Q: What does r2SCAN meta-GGA give for AlIr2CaSi (P4/nmm, #129)?
A: The average Bader charge of Ca is 1.43 e, the average Bader charge of Ir is -2.28 e, the average Bader charge of Al is 1.93 e and the average Bader charge of Si is 1.21 e.

Task: estimate the r²SCAN+rVV10 result for CsRbAl2Br8 (R-3).
Answer: valence-band separation E_v1 − E_v2 0.00 eV

Task: estimate the r²SCAN+rVV10 result for selenium disulphide (SeS2) (P1, #1).
Answer: stiffness matrix element C11 25.0 GPa, stiffness matrix element C12 3.5 GPa, stiffness matrix element C13 3.1 GPa, stiffness matrix element C22 23.0 GPa, stiffness matrix element C23 4.6 GPa and stiffness matrix element C33 27.3 GPa

Q: What does r²SCAN+U give for V2NiCeO8 (P-3m1, #164)?
A: The shortest V–O bond length is 1.59 Å, the shortest Ni–O bond length is 2.11 Å and the shortest Ce–O bond length is 2.25 Å.

Task: estimate the r2SCAN meta-GGA result for Cu6AgSn (P-6m2).
Answer: bandwidth of hyperbolic dispersion 0.00 eV and mean imaginary dielectric constant ε₂ due to interband transitions at wavelengths of 800 to 2500 nm 48

Q: What does r2SCAN meta-GGA give for SnRh5Mg6 (Immm, #71)?
A: The density of states at the Fermi level is 0.25 per eV per atom.

Q: What does r²SCAN+rVV10 shifted to the HSE06 gap give for C5H7AgO2 (P21/c, #14)?
A: The refractive index at 589 nm in a direction 8° from the a axis is 1.74, the refractive index at 589 nm for light polarized along b is 1.85 and the refractive index at 589 nm nearly normal to the ab plane is 1.94.

Task: estimate the r2SCAN meta-GGA result for Mo3V2Nb4 (P-3m1, #164).
Answer: interband part of Im ε(ω) at a photon energy of 0.5 eV 123, interband part of Im ε(ω) at a photon energy of 0.75 eV 61, interband part of Im ε(ω) at a photon energy of 1 eV 36, interband part of Im ε(ω) at a photon energy of 1.25 eV 29, interband part of Im ε(ω) at a photon energy of 1.5 eV 26 and interband part of Im ε(ω) at a photon energy of 2 eV 26

Q: What does r2SCAN meta-GGA give for Ag10Pd2Sr (Fmmm, #69)?
A: The density of states at the Fermi level is 0.30 per eV per atom.

Q: What does r2SCAN meta-GGA give for CoSrN3 (C2/m, #12)?
A: The Pugh's ratio B/G is 3.38, the compressional wave velocity is 4.41 km s⁻¹, the speed of sound (transverse waves) is 2.03 km s⁻¹, the average acoustic velocity is 2.29 km s⁻¹, the Debye temperature T_D is 267 K and the amorphous limit of the lattice thermal conductivity is 0.72 W m-1 K-1.

Task: estimate the r²SCAN + spin-orbit coupling result for CdK4O3 (Cc, #9).
Answer: spin-orbit-induced spin splitting in the valence band 3 meV and conduction-band spin splitting 0.00 meV

Q: What does r2SCAN meta-GGA give for SnAu11Ba (C2/m, #12)?
A: The Ba-5d N(E_F) per eV per Ba atom is 0.33, the Au-5d N(E_F) per eV per Au atom is 0.066, the Sn-5s N(E_F) per eV per Sn atom is 0.078 and the Sn-5p N(E_F) per eV per Sn atom is 0.40.

Task: estimate the HSE06 hybrid DFT result for CeCsTe2 (P63/mmc, #194).
Answer: calculated direct band gap 2.28 eV

Q: What does r2SCAN meta-GGA give for MnYGe3 (P63/mmc, #194)?
A: The formation energy per atom is -0.39 eV atom⁻¹.

Q: What does HSE06 hybrid DFT give for CuCd2As2O8 (P-1, #2)?
A: The calculated direct band gap is 3.80 eV.

Q: What does r2SCAN meta-GGA give for Ti2SiN (P63/mmc, #194)?
A: The real part of the dielectric function at 633 nm is 3.9 and the Im(ε) at 633 nm is 17.